Simulation summary

trigonal InSn2Ge2Te (P-3m1) was studied in r2SCAN+rVV10, where its E_f equals -0.13 eV per atom.
Cs4NiAu2O2 (I4/mmm) was studied in DFT-PBE, where its magnetization M equals 0.00 Bohr magnetons per atom.